Simulation summary

Within HSE06 hybrid DFT, triclinic TiSnPt2Se8 (space group P-1) is found to have a density of states within about 0.4 eV of the Fermi level of 0.147 states/eV per atom. A neutral Rh vacancy in LaRhPdSbAs (space group P4/nmm) (30-atom cell) was studied in r2SCAN meta-GGA, where its density of states within about 0.4 eV of the Fermi level equals 0.414 states/eV per atom. Ruthenium substituting for cobalt (site 1 of 4) in monoclinic Co4Si5 (space group P21/m) (site fraction 1/16) was studied in HSE06 hybrid DFT, where its density of states within about 0.4 eV of the Fermi level equals 0.153 states/eV per atom. Within HSE06 hybrid DFT, tetragonal ferrosoferric oxide (Fe3O4) (space group I41/amd) (remark: doubtful: the run may have ended in a false, metastable or unconverged electronic or spin state) is found to have a density of states within about 0.4 eV of the Fermi level of 0.234 states/eV per atom and a spin polarisation near the Fermi level of -100 %. Within DFT (PBEsol), neutral antisite aluminum on the carbon sublattice (site 1 of 3) in rhombohedral HfTi5AlC3 (space group R3m) (supercell of 40 atoms) is found to have a density of states within about 0.4 eV of the Fermi level of 0.577 states/eV per atom. Within HISS, arsenic substituting for tellurium (3-fold site) in monoclinic Rb2Cu2HfTe4 (space group C2/m) (12.5% As doping) (remark: doubtful) is found to have a density of states within about 0.4 eV of the Fermi level of 0.179 states/eV per atom. A neutral H interstitial in MoCoNi2 (space group I4/mmm) (36-atom cell) was studied in r2SCAN+rVV10, where its density of states within about 0.4 eV of the Fermi level equals 0.981 states/eV per atom. Within DFT-LDA, indium substituting for copper in auricupride (AuCu3) (16.7% In doping) is found to have a density of states within about 0.4 eV of the Fermi level of 0.295 states/eV per atom.